First-principles data

Cu4Ge2Se3Te3 (P1) by hybrid DFT (HSE06) => onset energy of strong light absorption (abs. coeff. 10/μm) 1.453 eV, reflectivity at 589 nm 34.93 %, refractive index at a wavelength of 589 nm 3.243, optical extinction coefficient at a wavelength of 589 nm 1.391, refractive index at a wavelength of 193 nm 2.170, optical extinction coefficient at a wavelength of 193 nm 1.939